Computed values

We ran PET-OMat-S (machine-learned potential) on PtCuIn4 [I422] and found that its lowest optical phonon at the zone centre (negative if imaginary) is 54.94 cm⁻¹. We ran CAM-B3LYP on BiBr<sub>6</sub>RbSr [P312, no. 149] and found that its bulk modulus is 10 GPa. When AsCa<sub>2</sub>NSr [P4/mmm, no. 123] is calculated with DFT-r2SCAN, the calculated band gap is 0.65 eV. In experiments on Cu2In (η, P63/mmc), the formation enthalpy is -24 kJ/mol. When Cu2In [I4/mmm] is calculated with DFT-r2SCAN, the formation energy is 0.03 eV per atom. We ran rSCAN on Mg3Al2Se6 [R3] and found that its hole mass (harmonic mean over directions) is 1.562 m_e. We ran HSE06+D3(BJ) on Hf<sub>6</sub>Se<sub>3</sub>Te [Amm2, no. 38] (under biaxial strain of +1% in the (001) plane) and found that its calculated band gap is 0.00 eV. We ran HSE06+D3(BJ) on Se<sub>2</sub>Te [R-3m, no. 166] (under biaxial strain of +2% in the (0001) plane) and found that its calculated band gap is 0.22 eV. When BaCsF<sub>3</sub> [R3c, no. 161] is calculated with DFT-r2SCAN, the formation energy is -3.59 eV per atom. When Al<sub>3</sub>O<sub>8</sub>ScZn<sub>2</sub> [R-3m, no. 166] is calculated with r2SCAN+D3(BJ)-ATM, the static dielectric constant is 10.2. When Hg<sub>2</sub>LiSSe<sub>3</sub>Tl [Cm, no. 8] is calculated with DFT-r2SCAN, the density is 6.658 g/cm³, the mean distance to the nearest neighbour is 2.530 Å, the lattice constant a is 8.553 Å, the lattice constant b is 8.526 Å, the lattice constant c is 7.379 Å and the β of the conventional cell is 125.2 °. When CoIrRuW [Pmmm, no. 47] is calculated with r2SCAN+rVV10, the volume is 13.2 Å³ per atom. We ran r2SCAN-L on D03 Mg<sub>3</sub>Y [Fm-3m, no. 225] and found that its density of states within about 0.2 eV of the Fermi level is 0.442 states/eV per atom and its mean Fermi velocity is 6.449 10⁵ m/s. We ran DFT-PBEsol on AgCuHfIn [F-43m, no. 216] and found that its lowest optical phonon at the zone centre (negative if imaginary) is 120.1 cm⁻¹ and its electrons' mean free path at 300 K is 8.267 nm. We ran DFT-PBEsol on ZnHfN2 [I-42d] and found that its shear modulus (Hill average) is 48.40 GPa, its Young's modulus (Hill average) is 131.6 GPa, its energy relative to the P3m1 structure is 117.0 meV/atom, its Poisson's ratio (Hill average) is 0.359 and its longitudinal speed of sound in a polycrystal is 5.087 km/s. When CdMgP<sub>4</sub>Si<sub>2</sub> [I-4, no. 82] (+2.4% biaxial strain in (001), no Poisson relaxation) is calculated with DFT-HSE06, the calculated smallest direct gap is 2.085 eV, the energy relative to the unstrained cell is 13.32 meV/atom and the mean in-plane stress, positive in tension is 4.021 GPa. When AgNi<sub>2</sub>Ru<sub>3</sub> [P3m1, no. 156] is calculated with DFT-HSE06 (remark: doubtful), the elastic constant C44 is 13.19 GPa, the Poisson's ratio (Hill average) is 0.367, the longitudinal speed of sound in a polycrystal is 5.042 km/s, the transverse speed of sound in a polycrystal is 2.308 km/s and the elastic Debye temperature is 324.9 K.